Simulation summary

crystal; symmetry; case; functional; remark; result
the gas-phase dissociation InBr → In + Br; -; -; CCSD(T)//ωB97X-D3(BJ); not checked against measurements; energy required to break the bond at T = 0 K 3.82 eV
amorphous form of InGaZnO₄; -; "In atom (bonded to 6 O; 3.80 Å from the defect) at interstitial H (charge -1; as H on metal; nearest metals In at 1.7 Å, Ga at 2.4 Å, In at 2.6 Å, In at 3.1 Å and In at 3.2 Å)"; LAK on r2SCAN geometries; "such values missed their lab check, which had only other elements; a learned potential made the glass; usually not the lowest form at this charge"; C_Q(¹¹⁵In) -114 MHz
gas-phase dissociative ionization e⁻ + GeEtCl2 → GeCl2 + C2H5⁺ + 2 e⁻; -; -; ωB97M-V//ωB97X-D3(BJ); not checked against measurements; 0 K thermochemical threshold energy 9.11 eV
gaseous furan; -; -; PBE0-D3(BJ)//ωB97X-D3(BJ); -; "vertical ionization potential 8.89 eV; AIE 8.65 eV"
BHI* → BH* + I* on Mo(110); -; -; harmonic transition-state theory on rev-vdW-DF2; "this method missed its lab check on barriers; no saddle, as the path falls straight to the products"; "lg(k_fwd/s⁻¹) at 200 °C 12.2; lg(k_fwd/s⁻¹) at 300 °C 12.2; lg(k_fwd/s⁻¹) at 400 °C 12.2; lg(k_rev/s⁻¹) at 300 °C, site-normalised, unit coverages 3.3"
monoclinic (P21/c) HfO2 with N on 3.12% of the anion sites and compensating vacancies on 1.56% of the O sites; -; clamped to the polar phase's (001) plane at +2% biaxial strain, in its own lowest orientation, Hf32O61N2 cell; LDA; not checked against measurements; calculated Eg (counting any defect levels) 3.50 eV
bixbyite In₂O₃; Ia3̄; Mo interstitial; HSE06; "a lower state may be missing; this method missed its lab check on levels"; "zero-phonon line (ZPL) for hole capture at q = +3 1.45 eV; reorganisation energy λ for hole capture by a centre of charge +3 1.23 eV; mean phonon energy of the q → q + 1 hole-capture transition with q = +3 59 meV; Huang–Rhys factor S (lower bound, hole capture, q = +3) 20.6; classical barrier height Eb for nonradiative h⁺ capture at q = +3 0.01 eV"
In-Ga-O in the amorphous phase (In:Ga at. ratio 3:1); -; "In atom (bonded to 6 O; to 5 O without the defect; 2.76 Å from the defect) at interstitial H (charge +1; as a hydroxyl; nearest metals In at 2.7 Å, In at 2.8 Å, In at 2.8 Å, In at 3.0 Å and In at 3.0 Å)"; LAK on r2SCAN geometries; "such values missed their lab check, which had only other elements; a learned potential made the glass; includes a lasting rearrangement of the glass"; C_Q(¹¹⁵In) -388 MHz
an isolated pair of neutral Zn and Ge atoms; -; lowest electronic state found, head-on collision, by centre-of-mass energy; scalar-relativistic r2SCAN; not checked against measurements; "minimum internuclear distance at a collision energy of 1 eV 1.840 Å; minimum internuclear distance at a collision energy of 3 eV 1.707 Å; minimum internuclear distance at a collision energy of 10 eV 1.490 Å; minimum internuclear distance at a collision energy of 30 eV 1.255 Å; minimum internuclear distance at a collision energy of 100 eV 1.003 Å; minimum internuclear distance at a collision energy of 300 eV 0.793 Å"
Mo(cyclo[CCHCHCHCHCH]) adsorbed on Si-terminated hexagonal MoSi2(10-11); -; -; optB88-vdW//rev-vdW-DF2; the same calculation in rev-vdW-DF2 missed its lab check; formation energy with Mo(s), CH₄(g) and H₂(g) as reference states 5.80 eV
amorphous In-Ga oxide (In:Ga = 1:1); -; "O atom (bonded to 2 In and 2 Ga; 2.82 Å from the defect) at an O vacancy holding one H (charge -1; as H on metal; the missing O was bonded to 3 In; nearest metals In at 1.7 Å, In at 1.9 Å, In at 2.4 Å, Ga at 3.4 Å and In at 3.4 Å)"; r²SCAN; "not checked against measurements; a learned potential made the glass; metals trap two of the electrons, and in HSE06 such forms are almost never as stable as charge +1; without the cell's charged background, about 0.2 eV higher per unit of positive charge; with the core hole its sign may differ"; "O 1s XPS binding energy shift (initial-state approximation) referenced to the mean of all O sites in the defect-free film 0.71 eV; initial-state O 1s core-level binding energy shift relative to the same atom in the defect-free structure -0.04 eV"
aqueous cleavage of the Si-H bond of Si(OSiH3)(SiH3)(OH)-H (a cluster model of silicon with oxygen) by F⁻; -; 3 further explicit waters, etchant at 1 mol/L, associative path; LC-ωPBE-D3(BJ)/SMD//B3LYP-D4; this method missed its lab check; "activation free energy at 25 °C (largest rise from the reactants or any earlier minimum) 76.1 kJ/mol; log10 of the Eyring rate constant per bond (s⁻¹) at 25 °C and 1 M etchant -0.5"
O vacancy with two H inside, in amorphous InGaZnO (cation ratio In:Ga:Zn = 3:1:2); -; mean over sites; HISS; "a learned potential made the glass; not checked against measurements; in r2SCAN it would probably ionise first at some sites"; Ea,min of a single metal-to-metal H hop, q = 0 0.68 eV
gas-phase reaction MoO2Br2 + cyclo[NHSiH2NHSiH2] → MoO(cyclo[NSiH2NHSiH2])(OH)Br2; -; "second reactant: a molecular model of a silazane ring of two Si; surface modeled: silicon nitride"; transition-state theory with Eckart tunneling on ωB97M-V//ωB97X-D3(BJ); "not checked against measurements; a structure keeps a stray imaginary mode"; "log₁₀ reaction probability per collision (100 °C, high-pressure limit) -19.7; log₁₀ reaction probability per collision (200 °C, high-pressure limit) -16.9; log₁₀ reaction probability per collision (300 °C, high-pressure limit) -15.0; log₁₀ reaction probability per collision (400 °C, high-pressure limit) -13.7"
gaseous MgEtCl; -; name: chloro(ethyl)magnesium; binary-encounter-Bethe (BEB) theory on Hartree-Fock orbitals with an ωB97M-V threshold; not checked against measurements; "Maxwellian-averaged ionization rate coefficient at an electron temperature of 2 eV 3.6e-16 m³/s; Maxwellian-averaged ionization rate coefficient at an electron temperature of 3 eV 2.8e-15 m³/s; Maxwellian-averaged ionization rate coefficient at an electron temperature of 5 eV 1.8e-14 m³/s; Maxwellian-averaged ionization rate coefficient at an electron temperature of 10 eV 8.9e-14 m³/s"
α-cristobalite SiO2(101) with 4.9 single silanols per nm²; -; "band of the symmetric Hf-C stretch of CH bonded to two C and Hf (mixed with the skeletal bend at N bonded to two C and Hf; skeletal bend at HfH bonded to five C, N and O; 2 modes per cell) at the reacting site after the step O-Hf(C5H5)(NMe2)2* → O-HfH(C5H5)(NMe2)* + MeN=CH2 (earlier: HfCp(NMe2)3 binds at O-H and loses NMe2 as HNMe2), 1.6 nm² cell"; r2SCAN+rVV10; "such values missed their lab check in r2SCAN+rVV10; the product may have lower forms; less sure, as it couples to atoms that were held"; "mean harmonic wavenumber weighted by IR intensity 308 cm⁻¹; harmonic frequency with H replaced by D 285 cm⁻¹"
In-Zn-O in the amorphous phase (In:Zn at. ratio 1:3); -; "In atom (bonded to 5 O; to 6 O without the defect; 2.56 Å from the defect) at an O vacancy (charge +2; the missing O was bonded to 1 In and 3 Zn; nearest metals Zn at 2.0 Å, Zn at 2.3 Å, In at 2.6 Å, Zn at 2.7 Å and Zn at 3.3 Å)"; LAK on r2SCAN geometries; "such values missed their lab check, which had only other elements; a learned potential made the glass"; C_Q(¹¹⁵In) 300 MHz
aqueous cleavage of the Ti-N bond of Ti(OOH)(OH)2-NHTi(OH)3 (a cluster model of titanium nitride in peroxide) by OH⁻; -; 3 further explicit waters, etchant at 1 mol/L, hydrolysis; ωB97M-V/SMD//B3LYP-D4; "this method missed its lab check; the change with temperature is unreliable; the metal has fewer neighbors than in many solids, so may react far more easily than its film; the metal may hold too few waters; ωB97M-V's barriers on metals are below measured ones; forms with a further bridge, which can be much lower, were left out"; "activation free energy at 80 °C (largest rise from the reactants or any earlier minimum) 12.2 kJ/mol; log10 of the Eyring rate constant per bond (s⁻¹) at 80 °C and 1 M etchant 11.1"
decomposition of adsorbed Al(CH₃)₃ to adsorbed Al(CH₃)₂ and adsorbed CH₃ on the W(110) surface; -; -; optB88-vdW//rev-vdW-DF2; "the same calculation in rev-vdW-DF2 missed its lab check; the saddle is mainly another motion than the bond's breaking"; "activation barrier relative to the adsorbed reactant 0.02 eV; Ea,app (from the gas-phase reactant) -1.73 eV"
non-crystalline Al₂O₃ with 7.2 surface OH groups per square nanometer; -; reaction OH* + HCOOH → O2CH* + H2O, 1.11 nm² cell, gas at 10 Pa; transition-state theory on ωB97M-V//r2SCAN+rVV10; "not checked against measurements; one patch of a glass that a learned potential made; other bonds change too; the slab has a lower form; with estimated vibrations"; "−kB d ln k_des/d(1/T) of the gaseous product at 250 °C 0.99 eV; log10 of the rate coefficient for desorption of the gaseous product in s⁻¹ at 250 °C 7.0"
ZnF₂ (bulk); P42/mnm; etch reaction ZnF2(s) + 2 CH4(g) → Zn(CH3)2(g) + 2 HF(g); r2SCAN+rVV10; -; overall reaction energy, normalised to the number of atoms removed 4.65 eV
gas-phase dissociative electron attachment e⁻ + MoCpBr2 → MoBr2⁻ + Cp; -; -; B2GP-PLYP-D3(BJ)//ωB97X-D3(BJ); not checked against measurements; 0 K thermochemical threshold energy 1.46 eV
the aqueous equilibrium [Pt(OH)4(H2O)2] ⇌ [Pt(OH)5(H2O)]⁻ + H⁺; -; -; DLPNO-CCSD(T)/CBS//B3LYP-D4 plus ωB97M-V/SMD solvation with no outer waters and a literature proton hydration energy; "the same calculation in ωB97M-V/SMD missed its lab check; the method's mean absolute error on like measurements is 4.4 log units"; pKa value at 25 °C 5.7
Ru(acac)2(CO)2 adsorbed on Ru(10-15); -; acac: acetylacetonate; rev-vdW-DF2; some starts fell apart, so it may be short-lived; "adsorption zero-point energy difference, adsorbed minus free state -0.14 eV; Bader net charge Q_ads -1.46 e; ΔΦ_ads at an area of 1.69 nm² per adsorbate -0.28 eV; highest harmonic wavenumber of the adsorbate 3057 cm⁻¹"
bare C54-TiSi2(001); -; S atom (bonded to H and C, and to Ti of the surface) of intact adsorbed MeSH, coverage 0.64 per nm²; r2SCAN on r2SCAN+rVV10 geometries; "the thin slab distorts; the surface is metastable, as it has a lower form"; "net Bader charge of the sulfur atom in the ground state -0.08 e; Bader charge of S with the core hole (hole charge included) -0.19 e; screening electrons gained by the adsorbate with the core hole (Bader count, which overstates charge transfer) 0.68"
dissociative electron ionisation of an isolated CoCl₂ molecule giving neutral CoCl, Cl⁺ and 2 outgoing electrons; -; -; ωB97M-V//ωB97X-D3(BJ); not checked against measurements; 0 K thermochemical threshold energy 17.15 eV
a shorted capacitor of wurtzite GaN (0001) between Zr(0001) electrodes; -; 8 cation planes thick, hcp Zr strained to fit the film, single domain, at the interface that the polarization points away from; r2SCAN+rVV10; "not checked against measurements; an electrode reconstructed; an interface reacted"; "interlayer spacing between the last cation layer of the film and the first electrode layer 2.18 Å; intralayer buckling of the electrode's 1st layer 0.00 Å; net Bader charge on the half of the electrode adjacent to the interface 27.65 e/nm²; Bader atomic charge averaged over the film's outermost N atoms -1.91 e; largest outward offset of the film's N from its terminal cation layer 3.47 Å"
gas-phase dissociative electron attachment e⁻ + AlH2(NHMe) → AlH2⁻ + NHMe; -; -; CCSD(T)//ωB97X-D3(BJ); not checked against measurements; 0 K thermochemical threshold energy 3.26 eV
(100)-(2×1) Si₀.₅Ge₀.₅ with one F on each dimer atom; -; etch step (*Ge)2(*SiF)GeF + F(g) → (*Ge)2GeF2 + *SiF• (F• breaking the Ge-Si dimer bond, from the Ge side), 1.22 nm² cell; HSE06-D3(BJ)//r2SCAN+rVV10 with a ωB97M-V cluster correction; "not checked against measurements; one random arrangement of the alloy"; ΔE from the separated reactants to the product -3.10 eV
W(001)/orthorhombic Hf₀.₅Zr₀.₅O₂/W(001) stack with 6.0 extra O atoms per nm²; -; "O atom (bonded to 2 Hf at 2.13 to 2.18 Å and 2 Zr at 2.25 to 2.30 Å; 4.1 Å into the orthorhombic Hf0.5Zr0.5O2 from the electrode's outer plane that the polarization points towards) in a stack"; r2SCAN ΔSCF; "atoms' shifts narrowly missed their lab check; one small model of the interface; the stack has a lower, rebuilt form; the oxide's binding energies are probably too high"; EB(O 1s) relative to EF, calibrated to one measured peak 530.69 eV
polar orthorhombic (Pca21) ZrO2 with Gd on 12.5% of the cation sites and Ta on 12.5% of the cation sites; -; stress-free, one quasi-random Zr24Gd4Ta4O64 cell; r2SCAN+rVV10; -; "average Bader charge per Gd atom 2.21 e; average Bader charge per Zr atom 2.69 e; average Bader charge per Ta atom 3.03 e; average Bader charge per O atom -1.34 e"
GaEt3 adsorbed on TiN(111), with a full layer of O in the places of the next N; -; coverage 1.08 per nm², intact; r2SCAN+rVV10; an idealized termination; "sum of the net atomic Bader charges over the adsorbate 0.09 e; work function shift upon adsorption -0.14 eV"